LDA gives Pt$_{5}$NiCu$_{6}$ in Immm a density of states within about 0.4 eV of the Fermi level of 1.229 states/eV per atom.
HSE06+D3(BJ) gives TiPt$_{4}$Se$_{10}$ in P$\bar{3}$m1 a density of states within about 0.4 eV of the Fermi level of 0.124 states/eV per atom.
OFR2 predicts that a Si substitutional on Al (Si$_{Al}$) in HfRhPtAl in I$\bar{4}$m2 (1 in 8) has a density of states within about 0.4 eV of the Fermi level of 0.459 states/eV per atom.
HISS predicts that a neutral Cd-on-Zr antisite in ZrCd in P4/nmm (36-atom cell) has a density of states within about 0.4 eV of the Fermi level of 0.522 states/eV per atom.
LDA gives a neutral Zr antisite on the Ti site (Zr$_{Ti}$) in ZrTiTe$_{4}$ in P2/m (24-atom cell) a density of states within about 0.4 eV of the Fermi level of 0.422 states/eV per atom.
rev-vdW-DF2 gives a P substitutional on Se (P$_{Se}$) (site 3 of 3) in Sb$_{4}$Se$_{3}$ in C2/m (1 in 18) a density of states within about 0.4 eV of the Fermi level of 0.174 states/eV per atom.
PBEsol gives a neutral Si vacancy (V$_{Si}$) in KEuSiS$_{4}$ in P2$_{1}$/m (28-atom cell) a density of states within about 0.4 eV of the Fermi level of 1.178 states/eV per atom, a spin polarisation near the Fermi level of 85.52 %, a net spin moment of the cell of 24.65 μB and a largest spin moment on one atom of 6.520 μB.
r2SCAN predicts that a neutral Ti vacancy (V$_{Ti}$) in TiRuAl$_{5}$ in P4/mmm (28-atom cell) has a density of states within about 0.4 eV of the Fermi level of 0.365 states/eV per atom.
N12 gives an Ir substitutional on Co (Ir$_{Co}$) (site 2 of 3) in Mn$_{3}$Co$_{4}$Pt in P$\bar{4}$m2 (1 in 16) (remark: doubtful: the cells may be in different spin or electronic states, so their differences needn't come from the stated change) a density of states within about 0.4 eV of the Fermi level of 1.483 states/eV per atom, a spin polarisation near the Fermi level of 9.95 %, a net spin moment of the cell of 9.299 μB and a largest spin moment on one atom of 2.712 μB.
r2SCAN predicts that Ti2Ru3Ga in P-3m1 has a density of states within about 0.4 eV of the Fermi level of 0.544 states/eV per atom.
r2SCAN predicts that a neutral Sn antisite on the Ca site (Sn$_{Ca}$) (9-fold site) in Ca$_{5}$Sn$_{2}$Sb in I4/mcm (32-atom cell) has a density of states within about 0.4 eV of the Fermi level of 0.313 states/eV per atom.
rev-vdW-DF2 predicts that Pd$_{2}$Au in I4/mmm has a density of states within about 0.4 eV of the Fermi level of 1.268 states/eV per atom.
LDA (VWN) predicts that Ru2CoNiAl4 in Cmmm has a density of states within about 0.4 eV of the Fermi level of 0.383 states/eV per atom.
r2SCAN predicts that an Al substitutional on Ge (Al$_{Ge}$) (site 7 of 7) in Pt$_{5}$Ni$_{3}$Ge$_{7}$Si in Pm (1 in 21) has a density of states within about 0.4 eV of the Fermi level of 0.286 states/eV per atom.
HSE06+D3(BJ) gives a Sb substitutional on Se (Sb$_{Se}$) (2-fold site) in PtTeSe$_{4}$ in C2/m (1 in 24) a density of states within about 0.4 eV of the Fermi level of 0.244 states/eV per atom.
r2SCAN predicts that a neutral Al vacancy (site 1 of 3) in Ca2PdZn3Al4 in P-4m2 (30-atom cell) has a density of states within about 0.4 eV of the Fermi level of 0.463 states/eV per atom.
r2SCAN+D3(BJ)+SOC gives a Cl substitutional on Se (Cl$_{Se}$) in TaMo$_{3}$S$_{6}$Se$_{2}$ in P$\bar{6}$m2 (1 in 8) a density of states within about 0.4 eV of the Fermi level of 0.132 states/eV per atom.
rev-vdW-DF2 predicts that a neutral Nb antisite on the Co site (Nb$_{Co}$) (site 1 of 2) in TiNbCo$_{6}$ in P$\bar{6}$m2 (24-atom cell) (remark: doubtful: the average over energy may be far from the value at the Fermi level itself, and can even change the other way) has a density of states within about 0.4 eV of the Fermi level of 1.053 states/eV per atom.
rVV10 gives Bi substituting for Se in Pd2SeS3 in P21 (1 in 4) a density of states within about 0.4 eV of the Fermi level of 0.313 states/eV per atom.
PBEsol predicts that La$_{2}$Ir$_{3}$Ni in R$\bar{3}$m has a density of states within about 0.4 eV of the Fermi level of 0.693 states/eV per atom.
PBEsol predicts that a neutral Sn-on-Ag antisite in Pd9Ag2Sn in P4/mmm (24-atom cell) has a density of states within about 0.4 eV of the Fermi level of 0.811 states/eV per atom.
r2SCAN predicts that AlB2-type HfB2 in P6/mmm has a density of states within about 0.4 eV of the Fermi level of 0.088 states/eV per atom.
HSE06 predicts that a Cd substitutional on Ni (Cd$_{Ni}$) in BiNiF$_{6}$ in R$\bar{3}$ (1 in 4) has a density of states within about 0.4 eV of the Fermi level of 0.012 states/eV per atom.
optB88-vdW predicts that a Ca substitutional on Sr (Ca$_{Sr}$) (14-fold site) in Sr$_{3}$Pd in Cmcm (1 in 18) has a density of states within about 0.4 eV of the Fermi level of 0.671 states/eV per atom.